First-principles data

gas-phase reaction ScCl3(py) → ScCl3 + pyridine, py: pyridine by ωB97M-V//PBE0-D3(BJ) (remark: not checked against measurements) => free energy change ΔG for the reaction at 700 K, 1 bar 54 kJ mol⁻¹
gas-phase reaction AlMeCl2(NH2Me) → AlMeCl2 + MeNH2 by ωB97M-V//PBE0-D3(BJ) (remark: this method missed its lab check) => free energy change ΔG for the reaction at 700 K, 1 bar 31 kJ mol⁻¹
gas-phase reaction TiBr4 + NH3 → TiBr3(NH2) + HBr by ωB97M-V//PBE0-D3(BJ) (remark: not checked against measurements) => free energy change ΔG for the reaction at 700 K, 1 bar 33 kJ mol⁻¹